Calculated properties

When an interstitial O2 molecule in amorphous In-Zn oxide (In:Zn = 1:1) is calculated with HISS (remark: a learned potential made the glass; not checked against measurements, and a related check on crystals missed), the σ[ε(0/-2)] across void-adjacent sites is 0.25 eV and the σ[ε(0/-1)] across void-adjacent sites is 0.38 eV. We ran HSE06 on a molecule of O₂ occupying an interstice in an amorphous oxide of In and Ga in the atomic ratio 3:1 (remark: a learned potential made the glass; not checked against measurements, and a related check on crystals missed) and found that its σ[ε(0/-2)] across void-adjacent sites is 0.22 eV, its σ[ε(0/-1)] across void-adjacent sites is 0.39 eV and its σ[ε(-1/-2)] across void-adjacent sites is 0.20 eV.